r2SCAN+rVV10 with HSE06 band edges predicts that the CuGaS2(101) [I-42d]/TiS3(10-1) [P21/m] interface has a valence band offset ΔEv (positive if lower in TiS3) of 0.0480 eV and a conduction band offset ΔEc (positive if lower in TiS3) of 1.15 eV.
r2SCAN+rVV10 with HSE06 band edges predicts that the WS2(0001) [P63/mmc]/Be2C(111) [Fm-3m] interface, fit 2 has a valence band offset ΔEv (positive if lower in Be2C) of -0.595 eV and a conduction band offset ΔEc (positive if lower in Be2C) of -1.00 eV.
r2SCAN+rVV10 with HSE06 band edges predicts that the SrZrO3(001) [Pnma]/AgInS2(110) [I-42d] interface has a valence band offset ΔEv (positive if lower in AgInS2) of -1.86 eV and a conduction band offset ΔEc (positive if lower in AgInS2) of 1.99 eV.
r2SCAN+rVV10 with HSE06 band edges predicts that the Zn2SiO4(21-31) [R-3]/Sb2Te2Se(0001) [R-3m] interface has a valence band offset ΔEv (positive if lower in Sb2Te2Se) of -2.38 eV and a conduction band offset ΔEc (positive if lower in Sb2Te2Se) of 2.26 eV.